| Compound | Method | Remark | Result |
|---|---|---|---|
| Ia-3 Tm2O3(110) on P213 ZrOS(110) | r2SCAN+rVV10 with HSE06 band edges | 4f levels left out | valence offset (film less substrate) -1.25 eV; conduction offset (film less substrate) 0.912 eV |
| Cmcm ScGe(111) on C2/m In2Ge2O7(111) | r2SCAN+rVV10 | - | shortest distance across 1.95 Å; interface dipole -0.571 eV |
| ThS2(011) (Pnma)/C(110) (Fd-3m) interface, coincidence cell 2 | r2SCAN+rVV10 | - | shortest distance across 1.84 Å |
| anti-anatase-type Mo2N(001) covered by TiN(001) | r2SCAN+rVV10 | - | spacing 2.40 Å |
| AlTi4N3(0001) (P6_3/mmc) contact to La2O2Te(101) (I4/mmm) | r2SCAN+rVV10 with HSE06 band edges | this method failed a lab check: a barrier's change between two metals on one substrate | electron barrier 0.665 eV; hole barrier 1.95 eV |
| I4/mmm TiGa3(112) on Fm-3m PrN(100) | r2SCAN+rVV10 | this method failed a lab check: work of separation | work of separation 1.79 J/m² |
| Ho2O2Se(0001) (P-3m1)/CuAlSe2(101) (I-42d) interface | r2SCAN+rVV10 | - | work of separation 1.08 J/m²; shortest distance across 1.74 Å; interface dipole -1.51 eV |
| NbGa3(001) (I4/mmm) contact to Ga2Se3(010) (Cc) | r2SCAN+rVV10 with HSE06 band edges | this method failed a lab check: a barrier's change between two metals on one substrate | electron barrier 0.788 eV; hole barrier 1.27 eV |